First-principles data

According to r2SCAN meta-GGA, Mn2RhN (No. 187) (remark: doubtful: a missing or small moment may come from starting with too little spin, or none) has a formation enthalpy of -0.04 eV/atom.
At the HSE06 hybrid DFT level, InPd4BiSb2 (No. 8) (Imm2 order) shows a calculated band gap Eg of 0.00 eV.
At the r2SCAN+SOC level, Fe4Co3Mn (Pmmm) shows a density of states within about 0.2 eV of the Fermi energy of 0.838 states/eV per atom, a maximum local spin moment of 3.179 μ_B and a maximum on-site orbital magnetic moment (absolute value) of 0.079 μ_B.
At the PET-OMat-S (machine-learned potential) level, Pt5AgSi (P4/mmm) shows a bulk elastic modulus of 196 GPa.
According to DFT (PBEsol), K2NiPbO4 (No. 10) (no spin) has a volume per atom of 13.9 Å^3/atom.
According to DFT-LDA, In4BiS3 (No. 139) (at 3 GPa) has a calculated band gap Eg of 0.00 eV.
At the DFT (PBEsol) level, CsKReBr6 (No. 216) (remark: not the ground state) shows a formation enthalpy of -1.14 eV/atom.
According to HSE06+D3(BJ), TiV2SnS8 (No. 10) has a magnetization M of 0.17 Bohr magnetons per atom.
At the r2SCAN meta-GGA level, La6YSe8 (No. 225) shows a bulk elastic modulus of 63 GPa.
According to vdW-DF2, NbW2S6 (No. 8) (remark: doubtful: the average over energy may be far from the value at the Fermi level itself, and can even change the other way) has a density of states within about 0.2 eV of the Fermi energy of 0.335 states/eV per atom.
According to r2SCAN meta-GGA, LiTlBr2Cl2 (No. 8) (remark: doubtful: it includes the strain energy of another functional's geometry) has a formation enthalpy of -1.18 eV/atom.
At the MACE-MPA-0 (machine-learned potential) level, ordered HTa0.5Nb0.5O3 (No. 146) shows a volume per atom of 9.3 Å^3/atom.
At the PET-OMAD-S (machine-learned potential) level, SnPbMg2Se2Te2 (No. 156) (-2% biaxial strain in the (0001) plane) shows an E_strain of 4.909 meV atom⁻¹ and a ⟨σ∥⟩ (tension positive) of -1.287 GPa.
According to r2SCAN-L, Mg2Sn3ZnO6 (No. 6) has a calculated band gap Eg of 1.27 eV.
At the HSE06 hybrid DFT level, Cd2SnSe3S (No. 8) (+3.6% uniaxial strain along [001], other dimensions held) shows a conduction-band effective mass of 0.20 m_0.
According to PBEsol+D3(BJ), CsSrBiBr6 (No. 163) has a calculated band gap Eg of 3.82 eV.
According to PBEsol+D3, C2H3HgClN (No. 11) has a density of states within about 0.4 eV of the Fermi energy of 0.086 states/eV per atom.
At the DD-RSH-CAM level, AlGaWO6 (No. 163) shows a calculated band gap Eg of 4.74 eV.
According to r2SCAN+rVV10, GaBNSb (No. 156) (at 1.5 GPa) has a volume per atom of 15.1 Å^3/atom.
According to vdW-DF, Ta2CrCo (P4/mmm) has a density of states within about 0.2 eV of the Fermi energy of 0.872 states/eV per atom and an average vF of 2.901 10⁵ m/s.
According to WC, PbHfSe3 (No. 38) (remark: doubtful: it includes the strain energy of another functional's geometry) has a formation enthalpy of -0.84 eV/atom.
According to HSE06 hybrid DFT, Ba5AgZn4 (No. 123) has a lowest Γ-point phonon frequency excluding acoustic modes (imaginary reported as negative) of 26.58 cm⁻¹.
At the rVV10 level, C4H5N3O2 (No. 1) (at 8 GPa) shows an orientationally averaged effective hole mass (harmonic average) of 1.249 m_0.
According to HSE06+D3(BJ), 1T-MoS2 (P-3m1) (at 2 GPa) has a density of states within about 0.2 eV of the Fermi energy of 0.283 states/eV per atom and an average vF of 5.439 10⁵ m/s.